Simulation summary

formula; space group; system; method; result; measured
Fe3Co4Ge2; P-3m1, #164; -; phonons alone in PBEsol, with the spins held in order, at 300 K; "electron mean free path due to electron-phonon scattering at 300 K 15.2 nm; ρ_ph(300 K) 9.00 μΩ·cm"; -
Cu2O; Pn-3m; temperature: 300; DFT-HSE06; "κ_ph at 300 K along the most thermally conductive direction, from the BTE at the HSE06 level 8.02 W/(m K); average isotopically pure lattice thermal conductivity at 300 K (BTE, HSE06) 8.15 W/(m K); HSE06-BTE ratio of four-phonon to total scattering for heat-conducting modes at T = 300 K 22.8 %; Λ_50 at 300 K (phonon BTE, HSE06) 12.8 nm; κ_lat (a axis, 300 K, HSE06 BTE) 8.02 W/(m K); HSE06 phonon thermal conductivity in the b direction at 300 K from Boltzmann transport theory 8.02 W/(m K)"; thermal conductivity = 0.0558 W/(cm K) (299.6 K, 99.96% pure, large single crystal)